{"formula": "NbCrAlC", "sg": "P-6m2", "case": "(11-20) surface, 4.5 Å film", "xc": "PET-OMat-S (machine-learned potential)", "surface energy [J/m2]": 2.36}
{"formula": "(001)-oriented rutile IrO2 surface", "case": "6.3 Å thick", "xc": "MACE-MPA-0 (machine-learned potential)", "surface energy [J/m2]": 2.04}
{"formula": "HfPtSi2", "sg": "Pmc21", "case": "(010) surface, 20.4 Å film", "xc": "LDA", "remark": "doubtful: it includes the strain energy of another functional's geometry", "surface energy [J/m2]": 2.93}
{"formula": "(110)-oriented CsCl-type NiMn surface", "case": "12.2 Å thick", "xc": "PBEsol", "surface energy [J/m2]": 2.00}